Compound	Space group	Functional	Remark	Result
La2Pt2Te	I4/mmm	r2SCAN+rVV10	-	La 5d contribution to N(E_F) in states per eV per La atom 0.84; La 4f contribution to N(E_F) in states per eV per La atom 0.039; Pt 5d contribution to N(E_F) in states per eV per Pt atom 0.15; Te 5s contribution to N(E_F) in states per eV per Te atom 0.006; Te 5p contribution to N(E_F) in states per eV per Te atom 0.067
Pu2BrCl3	C2/m	r2SCAN+rVV10	-	average volume per atom 29.5 Å³/atom
BaSrAuZn	Amm2	r2SCAN	-	bandwidth of hyperbolic dispersion 0.00 eV; mean imaginary part of the interband dielectric function from 800 to 2500 nm 35
C15H18F2O4	P21	r2SCAN+rVV10 shifted to the HSE06 gap	-	optical absorption edge at 1 μm⁻¹ (direct transitions only) 5.70 eV; calculated optical absorption onset relative to E_g 0.06 eV; optical absorption edge at 10 μm⁻¹ (direct transitions only) 5.80 eV; coefficient of direct absorption for 589 nm light 0.00 per μm; ideal PCE at 0.5 μm absorber thickness (direct transitions only) 0.0 %
C12H10CdN2O4	I4122	r2SCAN+rVV10	-	m_e* 2.20 m_e
FrRh5S8	C2/m	r2SCAN	-	energy separation between the two highest valence bands 0.05 eV
MgSc3Hf2N6	C2/m	r2SCAN	-	intraband plasma frequency 4.11 eV; r.m.s. Fermi speed 7.52 ×10⁵ m/s; ρλ 22.7 ×10⁻¹⁶ Ω m²; minimum plasma energy ħω_p 3.24 eV; largest principal plasma frequency 4.55 eV; best-axis ρλ 18.9 ×10⁻¹⁶ Ω m²
Zr2IrZn	P21/m	r2SCAN	-	bandwidth of hyperbolic dispersion 0.00 eV; mean imaginary part of the interband dielectric function from 800 to 2500 nm 40
Sc4PdZnAl2	R-3m	r2SCAN	-	Im ε_inter at ħω = 0.5 eV 57; Im ε_inter at ħω = 0.75 eV 26; Im ε_inter at ħω = 1 eV 18; Im ε_inter at ħω = 1.25 eV 19; Im ε_inter at ħω = 1.5 eV 19; Im ε_inter at ħω = 2 eV 16
La4IrSeS2	P2/m	r2SCAN+rVV10	-	La–Ir nearest-neighbor distance 2.85 Å; La–S nearest-neighbor distance 2.92 Å; La–Se nearest-neighbor distance 3.01 Å
Sr2AgAu4Al3	P-4m2	r2SCAN	-	elastic stiffness constant C11 102 GPa; elastic stiffness constant C12 51.4 GPa; elastic stiffness constant C13 76.7 GPa; elastic stiffness constant C33 100 GPa; elastic stiffness constant C44 20.4 GPa; elastic stiffness constant C66 17.2 GPa
CuPtF6	Cc	r2SCAN+U	-	avg. Bader vol. (Cu) 8.7 Å^3; avg. Bader vol. (Pt) 12.0 Å^3; avg. Bader vol. (F) 12.5 Å^3
Rb2BeO2	C2/m	r2SCAN	elastically unstable	elastic stiffness constant C46 -2.5 GPa
Sr3EuHf4O12	Pm	r2SCAN	-	net magnetic moment μ 0.35 Bohr magnetons per atom
Ca2IrPt3Ga4	P-4m2	r2SCAN	-	occupation n_5d per Ir atom 8.2; centroid of the occupied Ir 5d PDOS (E_F = 0) -2.59 eV; occupation n_5d per Pt atom 9.1; centroid of the occupied Pt 5d PDOS (E_F = 0) -3.72 eV; occupation n_4s per Ga atom 1.3; centroid of the occupied Ga 4s PDOS (E_F = 0) -6.93 eV
MgAg4Au5	P4/mmm	r2SCAN	-	average volume per atom 17.6 Å³/atom
Mg3In3Ga2	C2/m	r2SCAN	-	avg. Bader vol. (Mg) 8.1 Å^3; avg. Bader vol. (In) 33.0 Å^3; avg. Bader vol. (Ga) 24.6 Å^3
Cr(OH)F	P212121	r2SCAN+U	-	occupation n_3d per Cr atom 4.4; Cr 3d-band center vs. VBM (occupied states) -1.73 eV; occupation n_2p per O atom 5.1; O 2p-band center vs. VBM (occupied states) -6.03 eV; occupation n_1s per H atom 0.3; H 1s-band center vs. VBM (occupied states) -8.60 eV
Ba4SnAt4	C2/m	r2SCAN+rVV10	-	E_form -1.48 eV/atom
PbRuF5	C2/c	r2SCAN	-	Ru–F nearest-neighbor distance 1.96 Å; Pb–F nearest-neighbor distance 2.39 Å
Y3RhGa3Si2	P-62m	r2SCAN	-	avg. Bader vol. (Y) 15.4 Å^3; avg. Bader vol. (Rh) 22.0 Å^3; avg. Bader vol. (Ga) 17.7 Å^3; avg. Bader vol. (Si) 25.1 Å^3
K2Zn2CrSe4	C2/m	r2SCAN+rVV10 shifted to the HSE06 gap	-	optical absorption edge at 1 μm⁻¹ (direct transitions only) 3.77 eV; calculated optical absorption onset relative to E_g 0.74 eV; optical absorption edge at 10 μm⁻¹ (direct transitions only) 4.24 eV; coefficient of direct absorption for 589 nm light 0.00 per μm; ideal PCE at 0.5 μm absorber thickness (direct transitions only) 0.8 %
La2NiAu	Pmc21	r2SCAN	-	density of states at the Fermi level with spin-orbit coupling 0.91 per eV per atom
Zr2As	Pnma	r2SCAN	-	principal EFG component V_zz at the As site 7.21 ×10²¹ V/m²; η of the EFG at As 0.17; As NQCC (absolute value) 54.2 MHz; max. NQR freq. (As) 27.2 MHz
La3Pd2Au3	Cmcm	r2SCAN	-	lightness (L*) 74; a* 5; b* value 5; colour coordinate C* (CIELAB) 7
In3VCl6	P21/c	r2SCAN+U+rVV10	-	net magnetic moment μ 0.20 Bohr magnetons per atom
MgMn4Si8O22	P-1	r2SCAN+U	-	net magnetic moment μ 0.00 Bohr magnetons per atom
AgMgAsO4	I-4	r2SCAN	-	elastic stiffness constant C11 89.3 GPa; elastic stiffness constant C12 53.2 GPa; elastic stiffness constant C13 58.6 GPa; elastic stiffness constant C33 71.7 GPa; elastic stiffness constant C44 17.1 GPa; elastic stiffness constant C66 19.2 GPa
Cs2RbPa3S8	P1	r2SCAN+rVV10	-	net magnetization 0.048 T; Fermi-level spin polarization 100 %
Y4AgAl12	Im-3m	r2SCAN	-	average volume per atom 19.2 Å³/atom
EuPdCd	Pnma	r2SCAN	-	real part of the dielectric function at 633 nm -5.2; imaginary permittivity ε″ at 633 nm 14
LaRhPdAu	Pmmm	r2SCAN	-	mean imaginary part of the interband dielectric function from 800 to 2500 nm 7.7